| Formula | Space group | System | Functional | Remark | Result | experimental value |
|---|---|---|---|---|---|---|
| Mo | P6_3/mmc, hexagonal | - | WC | - | electronic density of states near the Fermi level (within about 0.2 eV) 1.283 states/eV per atom; mean carrier speed at the Fermi energy 5.217 10⁵ m/s | - |
| titanium vanadium oxide (Ti3VO8) | Cm, monoclinic | -2% biaxial strain in the (001) plane | r²SCAN | - | unit-cell edge length a 11.96 Å; b lattice parameter 3.666 Å; unit-cell parameter c 6.617 Å; mass per unit volume 3.852 g/cm^3; average distance from each atom to its closest neighbor 1.824 Å; shortest center-to-vertex distance in the V coordination polyhedron 1.668 Å | - |
| tetragonal BaFe2As2 | I4/mmm | - | PBE | doubtful | mass per unit volume 6.644 g/cm^3; average distance from each atom to its closest neighbor 2.542 Å; unit-cell edge length a 3.972 Å; unit-cell parameter c 12.64 Å; mean Fe-site bond distance (CN = 4) 2.321 Å | a = 3.962, c = 13.017 Å (ThCr2Si2 type, 298 K) |
| V4C3Si | P6_3/mmc, hexagonal | on the lattice of Nb4C3Si | PET-MAD-S 1.6 (machine-learned potential) | - | lowest zone-center optical phonon frequency (negative if imaginary) 30.43 cm⁻¹ | - |